DFT results

1. Ti₅Te₃ [P6₃/mcm, no. 193]: PBE magnetic moment per atom 0.00 μB per atom
2. AgFeS2 [I-42d]: r²SCAN+rVV10 E_form -0.42 eV atom⁻¹
3. ThOs [P63/mmc]: r²SCAN+rVV10 density 14.74 g/cc, cohesive energy Ec 7.30 eV atom⁻¹, DOS(EF) 0.482 per eV per atom
4. AcTh₂PS₄ [Pna2₁, no. 33]: r²SCAN+rVV10 density 7.24 g/cc, E_compound − E_competing phases 60 meV/atom, cohesive energy Ec 6.27 eV atom⁻¹
5. Lu₄O₄TeSe [P3̄m1, no. 164]: rev-vdW-DF2 calculated band-gap energy 0.38 eV
6. LuMn₂ [Cmcm, no. 63]: r2SCAN magnetic moment per atom 2.07 μB per atom
7. PdSeS [P2₁2₁2₁, no. 19]: optB86b-vdW magnetic moment per atom 0.00 μB per atom
8. PBr₂Cl [P1̄, no. 2]: r²SCAN+D4 E_form -0.55 eV atom⁻¹